Computed values

- near-interface Sb_Si in SiO2/4H-SiC (polar faces), site bound to 4 C in 4H-SiC, 1.3 Å from interface 2, where its (000-1) carbon face meets SiO2: TASK (remark: one site in one model; includes a wider rearrangement of the stack; not converged with the cell's size; the same calculation in HSE06 missed its lab check) spacing of the (q/q−1) and (q+1/q) charge transition levels, U_eff = ε(q/q−1) − ε(q+1/q), at q = 0 -2.63 eV
- substitutional nitrogen (N_O) near the interface in an amorphous HfO2-on-InGaZn4O7 stack, both layers amorphous, at a depth of 2.8 Å in amorphous HfO2 from interface 2, with 3 Hf and 1 Zn nearest neighbors: TASK (remark: one site in one model; includes a wider rearrangement of the stack; not converged with the cell's size; the same calculation in HSE06 missed its lab check) spacing of the (q/q−1) and (q+1/q) charge transition levels, U_eff = ε(q/q−1) − ε(q+1/q), at q = +4 -0.27 eV, spacing of the (q/q−1) and (q+1/q) charge transition levels, U_eff = ε(q/q−1) − ε(q+1/q), at q = +3 -0.25 eV, spacing of the (q/q−1) and (q+1/q) charge transition levels, U_eff = ε(q/q−1) − ε(q+1/q), at q = +2 0.38 eV, spacing of the (q/q−1) and (q+1/q) charge transition levels, U_eff = ε(q/q−1) − ε(q+1/q), at q = +1 0.47 eV, spacing of the (q/q−1) and (q+1/q) charge transition levels, U_eff = ε(q/q−1) − ε(q+1/q), at q = 0 -0.72 eV